First-principles data

crystal; space group; case; theory; remark; ¹⁷⁷Hf isotropic hyperfine parameter a_iso [MHz]; ¹⁷⁷Hf dipolar HFC A_dip (A∥ = A_iso + 2A_dip) [MHz]
monoclinic HfO2; P21/c; Cu on Hf's site, charge -1, spin 1, about C1 symmetry, nucleus: Hf with 7 O at 2.03 to 2.26 Å, 3.79 Å from the atom with the most spin; r2SCAN on HSE06 geometries; "hardly checked against measurements for such a metal; the ground state is unsure; the isotropic part lacks core polarization"; 13.7; 1.32